Computed values

Calculations on Mg2Cd5STe6 (space group R3m, #160) (ε_biax = +2.4% in the (0001) plane) with r2SCAN meta-GGA yield a cell volume per atom of 34 Å3/atom.